DFT results

When the reaction Mo(CO)6 → Mo(CO)5* + CO on amorphous SiO2 with 4.1 Si-CH3 per nm² (1.45 nm² cell, gas at 10 Pa) is calculated with transition-state theory on r2SCAN+rVV10 (remark: this method missed its lab check on sticking probabilities; may include the release of crowding strain; one patch of a glass that a learned potential made; the slab may have a lower form), the Arrhenius activation energy referenced to the adsorbed state at 250 °C is 1.35 eV, the log₁₀ of the Arrhenius prefactor for the surface reaction starting from the adsorbed state, in s⁻¹, at 250 °C is 13.7, the log10(k/s⁻¹) from the adsorbed state at 250 °C is 0.7, the log10 of the reverse rate constant in s⁻¹ at 250 °C is 9.3 and the decadic logarithm of the reaction probability per incident molecule at 250 °C is -11.8. When gaseous CuCl(OH2) (name: aquachlorocopper) is calculated with r2SCAN-D4//ωB97X-D3(BJ) (remark: not checked against measurements; the double hybrid and the other functionals disagree), the first vertical ionization energy is 8.83 eV and the adiabatic ionization energy is 8.73 eV. When N_O in amorphous In-Ga-Zn-O (In:Ga:Zn = 2:1:3) (charge -1, as a nitride ion, with N bonded to Zn at 2.01 Å, In at 2.07 Å, In at 2.11 Å, In at 2.19 Å) is calculated with DFT-r2SCAN (remark: a learned potential made the glass), the maximum harmonic wavenumber ν̃_max of the defect atoms, host held fixed is 710 1/cm and the Bader charge of that N is -1.50 e. We ran DFT-HSE06 on Al substituting for Hf in a TiN(001)/monoclinic HfO2(010)/TiN(001) stack (3.3 Å from the electrode's outer plane at interface 1, in the monoclinic HfO2, at a site bonded to 7 O, 9.4×10¹³ per cm²) (remark: one site in one model) and found that its Bader electrons gained by the electrode from the defect is -0.51 and its Q_Bader(Al) is 2.58 e. When interstitial Ga in amorphous Ti42C17N41 (relaxed from the largest voids, mean over sites) is calculated with PBEsol on r2SCAN geometries (remark: the same calculation in r2SCAN missed its lab check; a learned potential made the glass; single hops understate the barrier to diffusion), the min Em (single hop) is 0.52 eV and the solution energy at the easiest hop's saddle against bulk Ga is 0.93 eV. When an O atom (neighbours Ga at 1.80 Å (which has 3 O), Ga at 1.87 Å (4 O), In at 2.37 Å (5 O); 2.24 Å from the defect) at an O vacancy (charge +1; the missing O was bonded to 2 In, 1 Ga and 1 Zn; nearest metals Ga at 1.6 Å, Zn at 2.0 Å, In at 2.1 Å, In at 2.5 Å and Zn at 3.3 Å) in amorphous InGaZnO4 generated with a cooling rate of 3 K/ps is calculated with HSE06 on r2SCAN geometries (remark: a learned potential made the glass; this form is never the stable one in HSE06), the s-orbital spin population in the atom's PAW sphere is 0.005 electrons and the p contribution to the atom's net spin in its projector augmented-wave (PAW) sphere is 0.058 electrons. When the reaction Zn* + B(CH3)3(g) → [1 B in Zn's place, with 1 CH3 adsorbed]* + Zn(CH3)2(g) at a top Zn atom (originally bonded to 3 O) on bare wz-ZnO(10-10) (1.34 nm² cell) is calculated with RPBE//r2SCAN+rVV10 (remark: not checked against measurements), the conversion reaction energy is -1.32 eV. We ran DFT-r2SCAN on CuAl2-type Zr2Rh (r2SCAN structure) (remark: the lattice has imaginary phonons at 295 K in one or more functionals) and found that its ballistic-limit conductance per cross-sectional area, current crossing the (001) plane is 0.616 ×10¹⁵ S/m², its ballistic-limit conductance per cross-sectional area, current crossing the (100) plane is 0.707 ×10¹⁵ S/m², its ballistic-limit conductance per cross-sectional area, current crossing the (110) plane is 0.698 ×10¹⁵ S/m², its ballistic-limit conductance per cross-sectional area, current crossing the (101) plane is 0.681 ×10¹⁵ S/m² and its ballistic-limit conductance per cross-sectional area, current crossing the (111) plane is 0.699 ×10¹⁵ S/m².